Q: What does r²SCAN+SOC give for monoclinic TiTaNb2W4 in No. 12?
A: The D(E) averaged from about 0.2 eV below to about 0.2 eV above E_F is 0.959 states/eV per atom.